Computed values

## 4H-SiC (space group P63mc), Mg on Si's site next to Si on C's site, 4H polytype, charge -1, spin 1/2, on the quasi-cubic site of C and the quasi-cubic site of Si, about C3v symmetry, nucleus: C with 4 Si at 1.88 to 1.89 Å, 4.26 Å from the atom with the most spin, mean of 3 alike
PBEsol on HSE06 geometries results
isotropic ¹³C hyperfine coupling a: 4.43 MHz
axial ¹³C hyperfine coupling b (A∥ = a + 2b): -0.18 MHz
net spin on the atom (in its Voronoi cell): 0.002 electrons